Compound  Case  Theory  Remark  Surface stress along the cell's 5.23 Å edge (positive if tensile) [N/m]  Surface stress perpendicular to the cell's 5.23 Å edge (positive if tensile) [N/m]  Magnitude of the shear surface stress along the cell's 5.23 Å edge [N/m]
unsupported 8-cation-layer ZrO2 (101) slab cleaved from the monoclinic P21/c phase  each surface carrying 3 added H2O per 42 Å²  r²SCAN+rVV10  not checked against measurements  1.32  -0.91  0.02